Simulation summary

With r2SCAN meta-GGA, we obtain for Cs3IrF6 (cesium iridium fluoride) in C2/m a lattice constant a of 11.37 Å, a lattice constant b of 6.500 Å and a lattice constant c of 6.988 Å.

Calculations on HfAs (hafnium arsenide) in R3m with optB86b-vdW yield a density of states within about 0.4 eV of the Fermi level of 0.296 states/eV per atom.

Calculations on a neutral Sb antisite on the P site in Sc4C2SbP in P-6m2 (32-atom supercell, referenced to the pure elements) with PET-OMat-S (machine-learned potential) yield a defect formation energy of 1.30 eV.

When Co (Fm-3m) is measured, the saturation moment per atom is 1.751 μB (fcc, extrapolated from measurements above the hcp-fcc transformation). With BLYP, we obtain for face-centered cubic cobalt a net moment of 1.61 μB per atom.

With HSE06 hybrid DFT, we obtain for a (100)-cut slab of intermetallic ZrTiAg (~9 Å thick, outermost Ag replaced by Cu) a density of states within about 0.2 eV of the Fermi level of 0.550 states/eV per atom, a spin polarisation near the Fermi level of 11.69 % and a largest spin moment on one atom of 1.331 μB.

With HSE06 hybrid DFT, we obtain for CaNiSiGe2(100) in I4mm (8.4 Å thick) a density of states within about 0.2 eV of the Fermi level of 0.319 states/eV per atom.

With vdW-DF3-opt2, we obtain for gallium(I) tetrachloroaluminate in P2_1/c a calculated band gap of 4.28 eV.

Calculations on TaVSi (tantalum vanadium silicide) in Pnma with DFT-LDA (remark: doubtful: it includes the strain energy of another functional's geometry) yield an energy of formation of -0.66 eV per atom.

With HSE06 hybrid DFT, we obtain for BeZn2SeTe2 in P3m1 a volume of 24.8 Å³ per atom.

With r2SCAN meta-GGA, we obtain for Cd2ZnSeTe2 in I-4m2 a lattice constant a of 4.426 Å and a lattice constant c of 18.87 Å.

Calculations on a (001)-cut slab of intermetallic Pd2Ni (parent-cubic {110} orientation, thickness of about 12 Å, with replacement of the outermost palladium by platinum) with mBEEF yield a density of states within about 0.2 eV of the Fermi level of 0.954 states/eV per atom, a spin polarisation near the Fermi level of -56.38 % and a largest spin moment on one atom of 1.132 μB.

Calculations on intermetallic Ti3Ru2Cu(101) in P4/mmm (8.7 Å thick) with vdW-DF3-opt2 yield a work function of 3.89 eV.

With SOGGA, we obtain for a neutral Zn antisite on the Co site (site 1 of 2) in intermetallic YCo2Zn in R3m (32-atom supercell, referenced to the pure elements) (remark: doubtful: it includes the strain energy of another functional's geometry) a defect formation energy of -0.23 eV.

Calculations on SrPbSn2O6 (strontium lead tin oxide) in I-42m with DFT (PBEsol) (remark: doubtful: the cell and its end members may not have kept one structure) yield an energy of mixing from SrSnO3 and PbSnO3 in the I4/mcm structure of -2.386 meV/atom.

Calculations on a neutral vacancy on the Ga sublattice (next to 1 In, 1 Se and 2 Te) in a sheet of In2Ga2Se3Te (supercell size: 32 atoms) with HSE06 hybrid DFT (remark: doubtful) yield a work function of 6.09 eV.

With PET-OMat-S (machine-learned potential), we obtain for ThCr2Si2-type NdCo2P2(101) (3.5 Å thick) a surface energy of 1.27 J/m².

Calculations on Se replacing Cu in copper molybdate-III in P-1 (substitution level 1/4) with HISS (remark: not the ground state; doubtful) yield a calculated widest gap near the Fermi level of 1.339 eV.

Calculations on perovskite yttrium chromite with DFT (PBEsol) (remark: not the ground state) yield a volume of 10.8 Å³ per atom.

Calculations on intermetallic V2Co2Au(100) in P4/mbm (10.2 Å thick) with HSE06 hybrid DFT yield a density of states within about 0.2 eV of the Fermi level of 0.556 states/eV per atom.

With HSE06 hybrid DFT, we obtain for Sb substituting for Pd in Rb2PdH4 in P42/mnm (1 in 8) a calculated widest gap near the Fermi level of 1.696 eV, a calculated gap between filled and empty levels of 1.147 eV, a net spin moment of the cell of 1 μB and a largest spin moment on one atom of 0.085 μB.

With DFT (PBEsol), we obtain for a neutral vacancy on the Zn sublattice (site 1 of 5) in intermetallic Sr2Zn7In in P-4m2 (30-atom supercell, referenced to the pure elements) a defect formation energy of 0.98 eV.

Calculations on a 2D sheet of 4H-cadmium bromide (4L) with DFT-LDA yield a cleavage energy of 0.13 J/m².

With DFT (PBEsol), we obtain for a neutral Mo antisite on the Nb site (site 1 of 2) in Nb2MoVS8 (niobium molybdenum vanadium sulfide) in Pmm2 (24-atom supercell, referenced to the pure elements) (remark: doubtful: it includes the strain energy of another functional's geometry) a defect formation energy of 0.52 eV.

Calculations on intermetallic Sc2NbZn in P4/mmm with rVV10 yield a density of states within about 0.2 eV of the Fermi level of 0.960 states/eV per atom and a mean Fermi velocity of 2.708 10⁵ m/s.

With rMS-RPBEl, we obtain for ScIrNiIn in F-43m a density of states within about 0.4 eV of the Fermi level of 0.588 states/eV per atom.

Calculations on intermetallic RhPt3(110) in P4/mmm (3.9 Å thick) with DFT (PBEsol) yield a work function of 5.75 eV.

Calculations on a neutral Li interstitial in Li6PO5Br in F-43m (52-atom cell) with HSE06 hybrid DFT (remark: doubtful: the moment doesn't fit the electron count, so bands are partly filled on this k-mesh) yield a calculated widest gap near the Fermi level of 6.579 eV, a calculated gap between filled and empty levels of 0.000 eV, a net spin moment of the cell of 0.750 μB and a largest spin moment on one atom of 0.007 μB.

With r2SCAN meta-GGA, we obtain for TiTa4C4 in I4/m a density of 12.52 g/cm³, a mean distance to the nearest neighbour of 2.099 Å, a lattice constant a of 6.988 Å, a lattice constant c of 4.454 Å and a mean distance from Ta to its 5 nearest neighbours of 2.202 Å.

Calculations on the (100) surface of Fe10Si (iron silicide) in C2/m (14.9 Å thick) with HSE06 hybrid DFT yield a net moment of 2.57 μB per atom.

With DFT (PBEsol), we obtain for a neutral vacancy on the Al sublattice in intermetallic Rh7Al in Fm-3m (32-atom simulation cell, Al-rich chemical potentials) a defect formation energy of 3.92 eV.

Calculations on Mn6Co5Ge (manganese cobalt germanide) in Cmmm with DFT (PBEsol) yield a volume of 11.5 Å³ per atom.

Calculations on a neutral vacancy on the As sublattice in In3GaP3As in P3m1 (32-atom supercell, referenced to the pure elements) with WC (remark: doubtful: it includes the strain energy of another functional's geometry) yield a defect formation energy of 2.03 eV.